HSE06 predicts that Sr4Zn3SF13 (Pm) (close pair) (remark: doubtful: the reference from which the result counts may be unsound) has a pair interaction energy (negative = attractive) of -1.396 eV.